Simulation summary

cyclo[C(CH2CH3)CH2CH2CH2CH](ads) on NiSi(111), Ni/Si-terminated by optB88-vdW//rev-vdW-DF2 (remark: the same calculation in rev-vdW-DF2 missed its lab check) -> adsorption energy ΔE_ads (exothermic negative) -1.70 eV, E_f (vs. CH4(g), H2(g)) 4.18 eV